DFT results

Fe2CoNi2 (R-3m) by BEEF-vdW (remark: doubtful: it includes the strain energy of another functional's geometry) → formation enthalpy 0.02 eV atom⁻¹
FeZn (P4/mmm), (110) facet, 7.1 Å thin film by hybrid DFT (HSE06) → calculated energy gap 0.00 eV
Zr2PdNiGe4 (Pm), point defect Sb_Ge (next to 3 Ge, 2 Ni, 2 Pd and 2 Zr), on 1 of 16 sublattice sites by DFT (r2SCAN) → lattice parameter along the a axis 5.541 Å, lattice constant b 4.000 Å, cell length c 6.307 Å, average nearest-neighbor distance at the 9-coordinate dopant site 2.885 Å, change in average atomic volume 2.598 %
VPt3Se6Te2 (P-3m1), point defect Bi_Pt (next to 6 Te), on 1 of 9 sublattice sites by DFT (PBEsol) → near-Fermi-level density of states (DOS, window half-width ≈ 0.4 eV) 0.387 states/eV per atom, spin polarization near the Fermi level 52.95 %, total magnetization of the cell 3.829 Bohr magnetons, maximum spin magnetic moment on a single atom 1.436 Bohr magnetons